DFT results

Task: estimate the r2SCAN+rVV10 result for C (P63/mmc) (graphitic structure, in tension along [10-10], other stresses relaxed).
Answer: gap between the layers (at 12.5% tensile strain) 3.366 Å, gap between the layers (at 15% tensile strain) 3.368 Å, gap between the layers (at 17.5% tensile strain) 3.372 Å, gap between the layers (at 20% tensile strain) 3.359 Å, gap between the layers (at 22.5% tensile strain) 3.356 Å and gap between the layers (at 25% tensile strain) 3.342 Å

Q: What does r2SCAN+rVV10 give for SnS2 (P-3m1) (1T polytype, in shear on (0001) along [2-1-10], other stresses relaxed) (remark: the indices depend on the axes' setting, which may be turned 180° about c from the usual one)?
A: The gap between the layers (at 0% shear strain) is 3.029 Å, the gap between the layers (at 1.4% shear strain) is 3.031 Å, the gap between the layers (at 3.5% shear strain) is 3.045 Å, the gap between the layers (at 5.2% shear strain) is 3.063 Å, the gap between the layers (at 6.1% shear strain) is 3.074 Å and the gap between the layers (at 7% shear strain) is 3.086 Å.

Task: estimate the r2SCAN+rVV10 result for MoS2 (P63/mmc) (2H polytype, in tension along [10-10], other stresses relaxed).
Answer: gap between the layers (at 0% tensile strain) 3.103 Å, gap between the layers (at 1% tensile strain) 3.102 Å, gap between the layers (at 2.5% tensile strain) 3.098 Å, gap between the layers (at 5% tensile strain) 3.089 Å, gap between the layers (at 7.5% tensile strain) 3.077 Å and gap between the layers (at 10% tensile strain) 3.071 Å